First-principles data

According to r2SCAN+rVV10, initially bare monoclinic HfO2(-111), after adsorbing 0.8 HBr per nm² (1.31 nm² cell) has a highest occupied level of the slab (relative to vacuum) of -6.89 eV and a lowest unoccupied level of the slab (relative to vacuum) of -2.52 eV.
According to HSE06 on r2SCAN geometries, tetragonal SnO₂ (P42/mnm) with 2.08% of the O atoms replaced by Br (1.1×10²¹ cm⁻³) (periodic array of neutral dopants, at the undoped r2SCAN lattice, site symmetry m, no spin-orbit coupling) (remark: this method missed its lab check; another form is close in energy, and other methods may prefer it) has a calculated change in the band gap on doping (between the host-like band edges) of -0.105 eV.
According to LAK + Landauer transport, the Σ35 (513)[11-2] symmetric tilt grain boundary in rock-salt HfN (remark: the same calculation in r2SCAN missed its lab check on pure metals' clean boundaries) has a specific resistance of 1.01 fΩ m², a mean electron reflection probability of 53.4 % and a Landauer conductance per area of 0.5303 ×10¹⁵ S/m².
At the HSE06 (relaxed in HSE06) level, N occupying the oxygen site in a-InGaZnO₄ (O site with d(O–Zn) = 1.97 Å, d(O–Ga) = 2.01 Å and d(O–In) = 2.11, 2.54 Å in the defect-free cell, ε_F at CBM, μ = ½E(N₂) and ½E(O₂)) (remark: a learned potential made the glass; not checked against measurements, and a related check on crystals missed; one site in one model) shows a formation energy (charge +1) of 5.82 eV, a formation energy (charge 0) of 4.82 eV and a formation energy (charge -1) of 4.04 eV.
At the DD-PBE0 on r2SCAN geometries level, an interstitial Al atom in OSG (SiCOH) with two methyl groups per three Si atoms (charge state q = 0, lowest-energy site per supercell, averaged over supercells) (remark: not checked against measurements; the glass is a bond-switching model) shows a solution energy (against a free Al atom) of -1.11 eV.
According to ωB97M-V without VV10//ωB97X-D3(BJ), gaseous CuCp(PF3) (name: (cyclopentadienyl)(trifluorophosphine)copper) (remark: not checked against measurements) has a mean static electronic polarizability of 15.4 Å³.
At the r2SCAN+rVV10 level, the reaction Hf(NMe2)4 → C8H23HfN4* + H* (by C-H scission; Hf(NMe2)4 = tetrakis(dimethylamido)hafnium) at a full inhibitor layer of 3-hexyne (bound by hexyne → C6H9* + ½ H2; 3.3 per nm²) on clean molybdenum (110) surface (1.54 nm² periodic slab model) (remark: not checked against measurements; a product has no bond to the surface, and might desorb) shows a reaction energy (from the separated reactants to the adsorbed products) of 0.09 eV.
At the r2SCAN+rVV10 level, H₂O on C(100)-(2×1):H with one H per dimer carbon (molecularly adsorbed at 0.99 per nm²) shows a deformation energy of the surface of 0.00 eV, a deformation energy of the adsorbate of 0.00 eV, an interaction energy of the deformed adsorbate and surface of -0.15 eV, a nonlocal dispersion term of the adsorption energy of -0.07 eV, a zero-point energy change on adsorption of 0.03 eV and a highest harmonic wavenumber of the adsorbate of 3887 cm-1.
According to r2SCAN+rVV10, the reaction Ru(EtCp)2 → C14H17Ru* + H* (by C-H scission, on the surface's metal atoms; Ru(EtCp)2 = bis(ethylcyclopentadienyl)ruthenium) at a full inhibitor layer of isopropanol (bound by iPrOH → C3H7O* + ½ H2; 5.0 per nm²), less one molecule per cell, on bare TiN(100) surface (1.78 nm² periodic slab model) (remark: not checked against measurements) has a transition-state energy (relative to the separated reactants) of 1.47 eV, an activation barrier (from the adsorbed state) of 2.16 eV, a shift of the transition-state energy by the inhibitor (inhibited less uninhibited surface, each at its best site) of 1.14 eV and a reaction energy (from the separated reactants to the adsorbed products) of 0.35 eV.
At the ωB97M-V/SMD//B3LYP-D4 level, the aqueous cleavage of the Si-Cl bond of Si(SiH3)3-Cl (a cluster model of silicon after a halogen's etch) by HO2⁻ (keeping its O-O bond) (microsolvated by 3 extra waters, 1 mol/L etchant, associative route) (remark: this method missed its lab check) shows an electronic energy of the reactant complex relative to the separated reactants of -19.5 kJ/mol, an electronic energy of the intermediate relative to the separated reactants (adduct) of -59.4 kJ/mol, an electronic energy of the second transition state relative to the separated reactants (Si-Cl breaks and H transfer) of -41.1 kJ/mol and an electronic energy of the product complex relative to the separated reactants of -117.6 kJ/mol.
At the r2SCAN+rVV10 level, a vertical heterojunction of single-layer MoSe₂ over single-layer WSe₂ in parallel AbA BcB stacking (sites lettered from the bottom, anions in capitals, strained to a common lattice, doped by two symmetric gates, carriers at 300 K, atoms held fixed, steps are vacuum above minus below, each extrapolated to the plane midway between the outermost atoms) (remark: this method missed its lab check) shows an electrostatic potential step with 3×10¹³ holes per cm² of -119.9 mV, an electrostatic potential step with 1×10¹³ holes per cm² of -96.6 mV, an electrostatic potential step with 0.3×10¹³ holes per cm² of -87.2 mV, an electrostatic potential step with no carriers of -82.9 mV, an electrostatic potential step with 0.3×10¹³ electrons per cm² of -109.1 mV and an electrostatic potential step with 1×10¹³ electrons per cm² of -162.1 mV.
According to r2SCAN+rVV10, the reaction SiH3* → SiH2* + H* (decomposition of an adsorbed fragment; the group's H moves to a surface C atom that is bonded to its site) at two bonded surface atoms (Si-SiH3 and bare C) on otherwise H-covered 4H-SiC(11-20) (1.07 nm² cell) has a zero-point correction to the activation barrier of -0.09 eV and a zero-point correction to the reaction energy of 0.05 eV.
According to r2SCAN+rVV10, a rearranged form of bare β-Ga2O3(010), after adsorbing 0.7 HCl per nm² (1.37 nm² cell) (remark: a rebuilt layer, which a real surface needn't reach) has a mean Bader charge before the modification (surface O bonded to 1 H of the added atoms) of -1.32 e, a mean Bader charge after the modification (surface O bonded to 1 H of the added atoms) of -1.32 e, a mean length of the intact back bonds to Ga before the modification (surface O bonded to 1 H of the added atoms) of 1.848 Å and a mean length of the intact back bonds to Ga after the modification (surface O bonded to 1 H of the added atoms) of 1.874 Å.
According to HSE06 on r2SCAN geometries, an O atom (bonded to 1 In, 1 Ga and 2 Zn; 3.41 Å from the defect) at an O vacancy holding two H (charge 0; as two H on metals; the missing O was bonded to 2 In and 1 Ga; nearest metals Ga at 1.8 Å, In at 2.1 Å, In at 2.4 Å, Ga at 3.4 Å and Zn at 3.5 Å) in amorphous In-Ga-Zn oxide (In:Ga:Zn = 3:1:2) (remark: such values missed their lab check; a learned potential made the glass) has a quadrupole coupling C_Q of ¹⁷O of 2.34 MHz.
According to HSE06 ΔSCF on r2SCAN geometries, an O atom (neighbours Ga at 1.85 Å (which has 4 O), In at 2.09 Å (6 O), In at 2.14 Å (5 O)) in non-crystalline In-Ga oxide of metal composition In:Ga = 1:2 (quenched structure 1, no defects) (remark: not checked against measurements; a learned potential made the glass) has a core-level O 1s binding-energy shift (relative to its element's mean in the defect-free film) of 0.02 eV.
According to B2GP-PLYP-D3(BJ)//ωB97X-D3(BJ), dissociative electron attachment to gas-phase AsOBr₃ yielding Br⁻ and AsOBr₂ (remark: not checked against measurements) has a thermochemical threshold energy at 0 K of -0.91 eV.